DFT results

Q: What does DFT-HSE06 give for scandium on the zinc site (ScZn) (site 2 of 2) in Zn3Ta2O8 (C2/c, No. 15) (1 in 6) (remark: doubtful: the result may have an error that comes from the set-up or the analysis)?
A: The largest local spin magnetic moment μ_spin is 0.262 Bohr magnetons.